formula, case, functional, remark, result
α-cristobalite SiO2(101) slab bearing 4.9 single silanols (≡Si-OH) per square nanometer of surface, "band of the Si-O stretch of OH bonded to Si (mixed with the motion of the slab's own bonds; bend of OH bonded to Si; 7 modes per cell) at the reacting site after the step Sn-O-H* + HfCl4 → Sn-O-HfCl3* + HCl (earlier: SnCl4 binds at O-H and loses Cl as HCl, then H2O replaces the grafted group's Cl with OH, releasing HCl (three times)), 1.6 nm² per periodic cell", rev-vdW-DF2, the product may have lower forms, average bond length for the stretching mode 1.632 Å
Si(001)-2×1 with adsorbed H on all spectator sites, "band of the C-Si stretch of SiH3 bonded to C (mixed with the symmetric Si-C stretch of C bonded to four Si; one mode per cell) at the reacting site after the step Si2H6(g) → SiH3* + SiH3* (at the two atoms of one dimer (bare Si and bare C)), 2.4 nm² per periodic cell", r2SCAN+rVV10, the product may have lower forms, average bond length for the stretching mode 1.880 Å; Cartesian spring constant between the bonded atoms along the internuclear axis 12.8 eV/Å²; contribution of the assigned motion to the band 75 %